Calculated properties

crystal, theory, TS Al···H distance (bond cleavage) [Å], "absolute value of the transition-state imaginary frequency, frozen slab [cm⁻¹]", "Q_ads^TS (Bader, net) [e]", ΔZPE‡ (forward) [eV]
"H transfer to the surface, AlH3(N(CH3)3)* → AlH2(N(CH3)3)* + H*, on Al-terminated Ni2Al3(10-11)", rev-vdW-DF2, 2.98, 392, -1.29, -0.10